Simulation summary

## monoclinic hafnium cobalt silicide Hf2CoSi2 [C2/m, #12], +1.5% biaxial strain parallel to (001)
BEEF-vdW results
calculated band gap: 0.00 eV

## orthorhombic ordered Cd0.75Hg0.25S [Amm2, #38], +1.5% (010) biaxial strain, out-of-plane dimension fixed
Stillinger-Weber (force field) results
energy relative to the unstrained cell: 6.102 meV/atom
mean in-plane stress, positive in tension: 2.292 GPa

## Ca2AsI [P3m1], +3.38% shear strain between [0001] and [1-100]
PBEsol results
remark: doubtful
hole mass (harmonic mean over directions): 1.003 m_e

## Sr3HgSb2O9 [P-3m1]
HSE06 results
calculated band gap: 1.16 eV

## rhombohedral Ta-Nb-Ti compound Ta2Nb3Ti2 [R-3m, #166]
r2SCAN results
density: 9.873 g/cm³
mean distance to the nearest neighbour: 2.814 Å
lattice constant a: 4.628 Å
lattice constant c: 20.03 Å
mean distance from the Nb site to its 8 nearest neighbours: 2.844 Å

## NiPt3Si8 [Pm-3m], +1.2% biaxial strain in the (110) plane
PBEsol results
remark: doubtful
refractive index at 589 nm: 3.558
extinction coefficient at 589 nm: 2.150

## tetragonal AuGaGeSe4 [I-4, #82]
vdW-DF-C09 results
volume: 25.0 Å³ per atom

## orthorhombic lanthanum bromide LaBr3 [Cmcm, #63]
rev-vdW-DF2 results
density: 5.131 g/cm³
mean distance to the nearest neighbour: 3.023 Å
lattice constant a: 4.244 Å
lattice constant b: 12.49 Å
lattice constant c: 9.248 Å
mean distance from the La site to its 8 nearest neighbours: 3.072 Å
experiment: LaBr3 (P63/m): density 5.1 g/cm³